Simulation summary

GFN1-xTB (tight binding) gives B2NP (space group P-4m2) (-1.5% biaxial strain in the (110) plane) a strain-induced change in total energy of 6.311 meV/atom and an avg. in-plane stress (+ = tension) of -7.847 GPa.
r²SCAN gives Co₂SbAsS₂ (space group P2₁, monoclinic) (+2% strain applied along the [001] axis) a strain-induced change in total energy of 5.367 meV/atom and a uniaxial stress σ (positive in tension) of 5.439 GPa.
LDA gives MgZn₄SeTe₄ (space group Imm2, orthorhombic) (ε = +2.4% along [001], all other strain components zero) a strain-induced change in total energy of 3.495 meV/atom and a uniaxial stress σ (positive in tension) of 1.708 GPa.
GFN1-xTB (tight binding) predicts that Ga₃AlPAs₃ (space group Pmm2, orthorhombic) (under biaxial strain of +1.5% in the (001) plane) has a strain-induced change in total energy of 2.654 meV/atom and an avg. in-plane stress (+ = tension) of 1.220 GPa.
PET-OMAD-S (machine-learned potential) gives ordered Sn₀.₂₅Si₀.₇₅ (space group P3m1, trigonal) (under biaxial strain of +0.75% in the (0001) plane) a strain-induced change in total energy of 1.195 meV/atom and an avg. in-plane stress (+ = tension) of 1.096 GPa.
GFN1-xTB (tight binding) predicts that InN (indium(III) nitride) (space group F4̄3m, cubic) ((110) in-plane biaxial strain of -4.5%, no out-of-plane cell relaxation) has a strain-induced change in total energy of 43.23 meV/atom and an avg. in-plane stress (+ = tension) of -9.800 GPa.
EAM (force field) predicts that Pt₂Cu₅Ni (space group I4/mmm, tetragonal) ((100) in-plane biaxial strain of +2%, no out-of-plane cell relaxation) has a strain-induced change in total energy of 10.28 meV/atom and an avg. in-plane stress (+ = tension) of 6.511 GPa.
PBEsol gives monoclinic tungstic oxide (space group P2₁/c, monoclinic) (-2% strain applied along the [100] axis) a strain-induced change in total energy of 0.500 meV/atom and a uniaxial stress σ (positive in tension) of -0.373 GPa.
MACE-MPA-0 (machine-learned potential) predicts that Heusler FeCo2Ge (space group Fm-3m) (+1.6% uniaxial strain along [111]) has a strain-induced change in total energy of 3.032 meV/atom and a uniaxial stress σ (positive in tension) of 5.036 GPa.
EAM (force field) predicts that FeNi₃Al₄ (space group P4/mmm, tetragonal) ((100) in-plane biaxial strain of +2.4%, no out-of-plane cell relaxation) has a strain-induced change in total energy of 6.804 meV/atom and an avg. in-plane stress (+ = tension) of 2.956 GPa.
MACE-MPA-0 (machine-learned potential) gives Pb₄CGe₃ (space group P4̄m2, tetragonal) ((001) in-plane biaxial strain of +3%, no out-of-plane cell relaxation) a strain-induced change in total energy of 12.67 meV/atom and an avg. in-plane stress (+ = tension) of 2.205 GPa.
r²SCAN gives CaIn₂SnO₆ (space group R3, rhombohedral) (under biaxial strain of +1.5% in the (101̄0) plane) a strain-induced change in total energy of 4.244 meV/atom and an avg. in-plane stress (+ = tension) of 3.453 GPa.
PET-OMat-S (machine-learned potential) gives spinel zinc gallate (space group Fd3̄m, cubic) (-0.5% strain applied along the [111] axis) a strain-induced change in total energy of 0.215 meV/atom and a uniaxial stress σ (positive in tension) of -1.273 GPa.
PET-OMAD-S (machine-learned potential) gives Li₂BaTiO₄ (space group I4̄2m, tetragonal) (+1.5% strain applied along the [001] axis) a strain-induced change in total energy of 0.609 meV/atom and a uniaxial stress σ (positive in tension) of 1.008 GPa.
SCAN+rVV10 predicts that ordered HgS₀.₅Te₀.₅ (space group P4̄m2, tetragonal) ((001) in-plane biaxial strain of +3%, no out-of-plane cell relaxation) has a strain-induced change in total energy of 17.45 meV/atom and an avg. in-plane stress (+ = tension) of 2.859 GPa.
PET-OMat-S (machine-learned potential) gives LaNi3Cu2 (space group P6/mmm) (+2.4% biaxial strain in the (0001) plane) a strain-induced change in total energy of 10.82 meV/atom and an avg. in-plane stress (+ = tension) of 4.715 GPa.
LDA gives wurtzite cadmium telluride (space group P6₃mc, hexagonal) (-0.5% strain applied along the [0001] axis) a strain-induced change in total energy of 0.295 meV/atom and a uniaxial stress σ (positive in tension) of -0.299 GPa.
r²SCAN gives GaAlN2 (space group Pmn21) (-4.5% biaxial strain in the (001) plane, other dimensions held) a strain-induced change in total energy of 80.45 meV/atom and an avg. in-plane stress (+ = tension) of -28.42 GPa.
PBEsol+D3 gives CsKPbF₆ (space group P3m1, trigonal) (under biaxial strain of -3% in the (0001) plane) a strain-induced change in total energy of 5.752 meV/atom and an avg. in-plane stress (+ = tension) of -1.564 GPa.
AM05 predicts that Cs₂H₂FCl₃ (space group Fmm2, orthorhombic) (+2.4% strain applied along the [100] axis) has a strain-induced change in total energy of 0.633 meV/atom and a uniaxial stress σ (positive in tension) of 0.343 GPa.
r²SCAN gives KNaMg₂Si₄O₁₀F₂ (space group C2/m, monoclinic) (-1.5% strain applied along the [100] axis) a strain-induced change in total energy of 1.843 meV/atom and a uniaxial stress σ (positive in tension) of -3.255 GPa.
r²SCAN+rVV10 gives NaSnBr₃ (sodium tin bromide) (space group Cmc2₁, orthorhombic) (under biaxial strain of +0.5% in the (010) plane) a strain-induced change in total energy of 0.132 meV/atom and an avg. in-plane stress (+ = tension) of 0.133 GPa.
PBEsol predicts that scheelite-type ScVO4 (space group I41/a) (+2% biaxial strain in the (110) plane) has a strain-induced change in total energy of 3.330 meV/atom and an avg. in-plane stress (+ = tension) of 2.610 GPa.
PET-OMat-S+D3(BJ) (machine-learned potential) gives In₂Sb₂S₃Se₃ (space group R3m, rhombohedral) (under biaxial strain of -1% in the (0001) plane) a strain-induced change in total energy of 1.729 meV/atom and an avg. in-plane stress (+ = tension) of -1.117 GPa.